r²SCAN run on Ti₇AlN₈ (Fm3̄m) finished: net magnetic moment μ = 0.00 μB/atom
r²SCAN run on chalcopyrite zinc germanium arsenide finished: net magnetic moment μ = 0.00 μB/atom
r2SCAN+rVV10 run on AlGaSrTe₄ (I222) finished: net magnetic moment μ = 0.00 μB/atom
r²SCAN run on Ag24Mg7CrF48 (P-1) (remark: the magnetic order is undecided) finished: net magnetic moment μ = 0.05 μB/atom
HSE06 run on SnZn₂GeP₄ (I4̄) finished: net magnetic moment μ = 0.00 μB/atom
r²SCAN run on Y17Zr6WO36 (P1) (remark: the magnetic order is undecided) finished: net magnetic moment μ = 0.02 μB/atom
r²SCAN run on W₂NbB₄ (Immm) finished: net magnetic moment μ = 0.00 μB/atom
r²SCAN run on Tl2MnGeTe4 (I-42m) finished: net magnetic moment μ = 0.00 μB/atom
r2SCAN+rVV10 run on Rh₂RbSb₂ (I4/mmm) finished: net magnetic moment μ = 0.00 μB/atom
r2SCAN+rVV10 run on Os₂Th₄I₃ (P3̄m1) finished: net magnetic moment μ = 0.00 μB/atom
PBEsol run on Ga₃Ta₅ (I4/mcm) finished: net magnetic moment μ = 0.00 μB/atom
r²SCAN run on Cu₁₁Sb₃ (Amm2) finished: net magnetic moment μ = 0.00 μB/atom
r²SCAN run on IrFeBaAs₂ (I4̄m2) finished: net magnetic moment μ = 0.00 μB/atom
r2SCANh run on Cd₄MgAg₇Ge₄S₁₆ (P1) finished: net magnetic moment μ = 0.00 μB/atom
r²SCAN run on Mo₈Ti (I4/mmm) finished: net magnetic moment μ = 0.00 μB/atom
r²SCAN run on Hf₂CeN₄ (Pnma) finished: net magnetic moment μ = 0.00 μB/atom